Calculations on Al5N3PSb (R3m) with GGA-PBEsol yield a density of states within about 0.2 eV of the Fermi level of 0.177 states/eV per atom.
Calculations on LiAg3 (Pm-3m) with HSE (remark: doubtful) yield a density of states within about 0.2 eV of the Fermi level of 0.291 states/eV per atom.
Calculations on BaSrCrSnO6 (F-43m) (+3% biaxial strain in the (001) plane, other dimensions held) with GGA-PBEsol yield a density of states within about 0.2 eV of the Fermi level of 0.494 states/eV per atom, a spin polarisation near the Fermi level of 100 %, a largest spin moment on one atom of 1.949 μB, an energy relative to the unstrained cell of 24.45 meV/atom and a mean in-plane stress, positive in tension of 9.929 GPa.
Calculations on HfTiCoIn (P4mm) (-2% uniaxial strain along [110]) with GGA-PBEsol yield a density of states within about 0.2 eV of the Fermi level of 1.156 states/eV per atom, a mean Fermi velocity of 2.039 10⁵ m/s, a spin polarisation near the Fermi level of 5.18 %, a largest spin moment on one atom of 0.616 μB, an energy relative to the unstrained cell of 1.722 meV/atom and a uniaxial stress, positive in tension of -1.599 GPa.
With r²SCAN, we obtain for Lu4AuCu2Ga (R-3m) (on the lattice of Sc4AuCu2Ga) a density of states within about 0.2 eV of the Fermi level of 0.537 states/eV per atom, a shear modulus (Hill average) of 50.35 GPa, a Young's modulus (Hill average) of 134.9 GPa, an elastic constant C11 of 220.3 GPa, an elastic constant C12 of 105.9 GPa and an elastic constant C13 of 94.06 GPa.
Calculations on SrAuAl2Ge (I4mm) with HSE yield a density of states within about 0.2 eV of the Fermi level of 0.202 states/eV per atom.
Calculations on YPd2Pb2 (I4/mmm) with r²SCAN yield a density of states within about 0.2 eV of the Fermi level of 0.507 states/eV per atom.
With GGA-PBEsol, we obtain for CaScSb2 (I4/mmm) (+2.4% biaxial strain in the (001) plane) a density of states within about 0.2 eV of the Fermi level of 0.719 states/eV per atom and a mean in-plane stress, positive in tension of 2.097 GPa.